Simulation summary

crystal & space group & system & theory & remark & quadrupole coupling eQVzz/h of ⁵¹V [MHz] \\
\hline
diamond-cubic Ge & Fd-3m & interstitial vanadium, at the measured lattice, charge +2, spin 3/2, about Td symmetry, nucleus: V with 10 Ge at 2.58 to 2.86 Å, part of the defect and with the most spin & PBEsol on HSE06 geometries & not checked against measurements & 0.00 \\
4H-SiC & P63mc & F on C's site next to vanadium (V, which isn't a vacancy) on Si's site, 4H polytype, charge +3, spin 1/2, on the quasi-cubic site of C and the quasi-cubic site of Si, about C1 symmetry, nucleus: V with 4 C at 1.89 to 2.18 Å and 3 Si at 2.56 to 2.62 Å, part of the defect and with the most spin & DD-PBE0 on HSE06 geometries & not checked against measurements & -10.2 \\